DFT results

Within HSE06 on r2SCAN+rVV10 geometries, a free-standing (001) film of 6 cation layers cut from polar orthorhombic (Pca21) HfO2 (polar axis c, with 1 × (F⁻ added on the positive face and O replaced by F on the negative face) per 26 Å² cell) (remark: this method missed its lab check; the k-mesh can miss a band edge) is found to have a bulk-referenced ionization potential of the positively polarized surface of 7.54 eV and an ionization energy from the bulk VBM at the negative polar surface of 8.47 eV.
a slab model of the monoclinic ZrO2 (001) surface (P21/c, free-standing, 8 cation layers) (2 H2O(ads) per side per cell, cell area 27 Å²) was studied in HSE06 on r2SCAN+rVV10 geometries (remark: this method missed its lab check; sensitive to the arrangement of H; the k-mesh can miss a band edge), where its average bulk-referenced IP of the two surfaces equals 7.11 eV.